Computed values

## indium gallium zinc oxide (space group R3m), H atom occupying an O lattice site (H$_{O}$), at the 3a Wyckoff position, nearest neighbours 1 Ga + 3 Zn, d$_{avg}$ = 1.98 Å, growth conditions most favourable for incorporation, Δμ(H) = -0.71 eV, Δμ(O) = -3.07 eV, zero = pure element
r²SCAN with HSE06 band edges results
remark: not checked against measurements
formation energy E$_f$ of the defect with charge +1 for a Fermi level at the top of the valence band: -1.56 eV
E$_{form}$ (E$_F$ at midgap): -0.05 eV